r2SCAN gives Co at the Σ9 symmetric tilt GB in fcc Cu with boundary plane (221) and tilt axis [1-10] (substituting for Cu, 2.61 solute atoms per nm²) (remark: the solute's site lies off the boundary plane) a minimum Co-Cu distance of 2.46 Å, a net Bader charge of the Co solute atom of 0.19 e, an additional expansion perpendicular to the boundary plane vs. the clean boundary of 0.01 Å and a Co impurity moment of 1.83 Bohr magnetons.